{"formula": "RbCuH₂", "sg": "Immm", "case": "temperature: 600, bands: hse06, doping: 21", "xc": "Boltzmann transport at a constant relaxation time (r2SCAN's bands fitted to HSE06's, with spin-orbit coupling)", "peak thermoelectric power factor (PF) for holes at 600 K with a constant relaxation time of 10 fs [μW/(cm K²)]": 29.2, "p-type PF_max (best axis, 600 K, τ = 10 fs) [μW/(cm K²)]": 74.2, "p-type power factor anisotropy at 600 K (best-axis peak over worst-axis value at the same doping)": 97.6}
{"formula": "brizziite (NaSbO₃)", "xc": "r2SCAN+rVV10", "formation energy [eV/atom]": -1.84}